Calculated properties

SnSi11 [Cm] by HSE06@PBE → calculated largest Eg near the Fermi energy 0.568 eV, calculated HOMO-LUMO energy gap ΔEHL 0.568 eV